{"formula": "Si(100)-(2×1), with one H on each dimer atom", "case": "etch step (*Si)2(*SiH)SiH + Cl2(g) → (*Si)(*SiH)SiHCl + *SiCl (Cl2 breaking the Si-Si back bond), 1.18 nm² cell", "xc": "rev-vdW-DF2//r2SCAN+rVV10", "remark": "not checked against measurements; other bonds change too", "ΔE from the separated reactants to the product [eV]": -2.02}
{"formula": "second intermediate in the aqueous cleavage of the Si-Ge bond of Si(GeH3)(OH)2-GeH3 (a cluster model of SiGe) by water (helped by H3PO4)", "case": "3 further explicit waters, etchant at 1 mol/L, associative path; at this point: with the bond broken and a new group on the center", "xc": "B3LYP-D4/C-PCM", "Si–Ge(leaving group) distance [Å]": 4.231}
{"formula": "a-InGaZnO (In:Ga:Zn = 1:1:2)", "case": "H atom (neighbours Zn at 1.75 Å (which has 3 O), In at 1.90 Å (4 O), Zn at 1.98 Å (3 O); nearest O at 2.57 and 2.78 Å) at an O vacancy holding two H (charge +2; as one H on metal and a hydroxyl; the missing O was bonded to 1 In and 3 Zn; nearest metals Zn at 2.0 Å, Zn at 2.0 Å, In at 2.1 Å, Zn at 2.4 Å and Zn at 3.6 Å)", "xc": "LAK on r2SCAN geometries", "remark": "such values missed their lab check, which had only other elements; a learned potential made the glass", "electric quadrupole coupling constant C_Q of the ²H nucleus [MHz]": 0.043, "electric-field-gradient (EFG) asymmetry η": 0.72}
{"formula": "dried non-crystalline SiO2 with strained, surface-exposed Si and free OH at an areal density of 1.4 nm⁻²", "case": "C atom (bonded to H, C and N; one of 2 alike) of intact adsorbed 1,3-dimethylimidazol-2-ylidene, areal coverage of 0.69 per square nanometer", "xc": "PBEsol ΔSCF on r2SCAN+rVV10 geometries", "remark": "its lab check passed, but had no case like this; one small patch, and a learned potential made the glass; the surface is metastable, as it has a lower form", "C 1s XPS binding energy referred to the vacuum level of the surface before adsorption and calibrated to a single measured peak [eV]": 292.36}
{"formula": "a free-standing (110) film of 12 cation layers cut from polar orthorhombic (Pca21) Hf0.5Zr0.5O2", "case": "polar axis c, Hf and Zr in alternate planes, bare", "xc": "PBEsol on r2SCAN+rVV10 geometries", "remark": "not checked against measurements", "γ_surf (mean of both faces) [J m⁻²]": 1.6, "energy with respect to the bulk monoclinic (P21/c) phase [meV per cation]": 361.0, "bulk energy difference ΔE, parent phase minus monoclinic (P21/c) phase [meV per cation]": 55.8, "absolute difference in E_vac between the top and bottom surfaces [eV]": 0.01}
{"formula": "bare Cu(111)", "case": "reaction Ru(EtCp)(NC4H4) → C11H12NRu* + H* (by C-H scission; Ru(EtCp)(NC4H4) = (ethylcyclopentadienyl)(pyrrolyl)ruthenium), 0.88 nm² cell", "xc": "r2SCAN+rVV10", "remark": "this method missed its lab check on barriers; a lower, reacted state exists; crowded by its periodic images", "activation energy Ea referenced to the adsorbed state [eV]": 1.58}
{"formula": "aqueous conversion of [Al(C6H4O2)(H2O)4]⁺ (octahedral, singlet, ligand bound by 2 phenolic O) to [Al(C6H5O2)(OH)(H2O)4]⁺ (octahedral, singlet, ligand bound by 1 phenolic O, protonated at phenolic O)", "case": "balanced by liquid water; ligand, in any protonation state: catecholate", "xc": "PBE0-D3(BJ)/SMD//B3LYP-D4 with no outer waters", "remark": "not checked against measurements", "ΔG⦵ at 25 °C [kJ/mol]": 33.9}
{"formula": "a-InGaZnO4", "case": "O atom (neighbours Ga at 1.84 Å (which has 3 O), Ga at 1.86 Å (4 O), In at 2.18 Å (6 O); 2.9 Å from the defect) at an O vacancy (charge +1; the missing O was bonded to 1 In, 1 Ga and 2 Zn; nearest metals Ga at 1.9 Å, Zn at 2.3 Å, In at 2.4 Å, Zn at 2.4 Å and In at 3.6 Å)", "xc": "r²SCAN", "remark": "not checked against measurements; a learned potential made the glass; it may ionize in a larger cell; this form is never the stable one in HSE06", "oxygen-17 isotropic hyperfine coupling (HFC) [MHz]": -46.0, "smallest-magnitude principal value of the ¹⁷O hyperfine tensor [MHz]": -35.1, "¹⁷O hyperfine coupling Ayy (intermediate-magnitude principal value) [MHz]": -35.3, "principal ¹⁷O hyperfine coupling constant of largest magnitude [MHz]": -67.6}
{"formula": "undercoordinated In with one dangling bond, two bonds to As and one to O near the interface of HfO2-capped, In-terminated InAs(001)", "case": "0.3 Å into the InAs from interface 1, the upper cation-terminated (001) face of InAs against HfO2, total charge 0, reaction: In• + H2O → In-OH + H", "xc": "r2SCAN+rVV10", "remark": "one path at one site in one model; the released atom ends up bonded, not free; an end point may not be fully relaxed; not checked against measurements", "EIS relative to neutral DB + H2O(g) [eV]": -0.72}
{"formula": "the gas-phase reaction BMe2(O2CH) → BHMe2 + CO2", "xc": "PBE0-D3(BJ)", "remark": "not checked against measurements", "enthalpy change of the reaction at 298 K [kJ/mol]": 81.7, "entropy of reaction at 298 K and 1 bar [J/(mol K)]": 172}
{"formula": "Ti(cyclo[CCHCHCHCHCH]) adsorbed on Si-terminated C54-TiSi2(111)", "xc": "RPBE//rev-vdW-DF2", "remark": "the same calculation in rev-vdW-DF2 missed its lab check", "E_form (ref. Ti(s), CH4(g), H2(g)) [eV]": 6.55}
{"formula": "clean tungsten (110) surface", "case": "reaction Si2Cl6 → Si(SiCl3)Cl2* + Cl* at a full inhibitor layer of butanethiol (bound by BuSH → C4H9* + S* + ½ H2; 2.7 per nm²), less one molecule per cell,, 1.48 nm² periodic slab model", "xc": "optB88-vdW//r2SCAN+rVV10", "remark": "not checked against measurements", "reaction energy with the products still adsorbed, referenced to the separated reactants [eV]": -2.32}
{"formula": "amorphous In-Ga-Zn oxide (In:Ga:Zn = 1:2:1)", "case": "O atom (bonded to 1 In and 2 Ga; 3.86 Å from the defect) at an O vacancy holding one H (charge -1; as H on metal; the missing O was bonded to 3 Ga; nearest metals Ga at 1.4 Å, Zn at 2.0 Å, Ga at 2.3 Å, Zn at 3.0 Å and Ga at 3.2 Å)", "xc": "r²SCAN", "remark": "not checked against measurements; a learned potential made the glass; metals trap two of the electrons, and in HSE06 such forms are almost never as stable as charge +1; without the cell's charged background, about 0.2 eV higher per unit of positive charge; with the core hole its sign may differ", "O 1s binding energy shift in the initial-state approximation, relative to the O mean in the pristine film [eV]": -0.08, "O 1s BE shift (initial state only, same atom, defective minus pristine) [eV]": 0.11}
{"formula": "the gas-phase reaction SnMe3(NHEt) → SnMe3(NH2) + C2H4", "xc": "ωB97M(2)//PBE0-D3(BJ)", "remark": "not checked against measurements", "ΔH‡_298K for a single step [kJ/mol]": 258.7}
{"formula": "H interstitial in amorphous In2O3", "case": "charge state +1, H forms a hydroxyl on an O with three In neighbours (2.15, 2.25, 2.27 Å), nearest other O 1.74 Å from H", "xc": "r²SCAN", "remark": "a learned potential made the glass; this method's wavenumbers just missed their lab check", "ω(O-H), harmonic stretch [1/cm]": 3174, "R_O-H [Å]": 0.992, "Bader charge of H [e]": 0.60}
{"formula": "wurtzite ZnS with 25% Cd on the cation sublattice", "case": "cell and ions relaxed to zero stress, one Zn36Cd12S48 SQS cell, single ferroelectric domain", "xc": "LDA", "remark": "not checked against measurements", "piezoelectric stress constant e33 [C/m²]": 0.28, "piezoelectric stress constant e31 [C/m²]": -0.20, "piezoelectric stress constant e15 [C/m²]": -0.14, "thin-film piezoelectric stress constant e31,f (clamped) [C/m²]": -0.30}